DFT results

Crystal  Functional  Remark  Segregation energy from its most stable site in bulk Ti (negative if bound) [eV]
diffusion of H along the (10-11)[1-210] symmetric tilt GB in hcp Ti  RPBE  the same calculation in r2SCAN missed its lab check  -0.09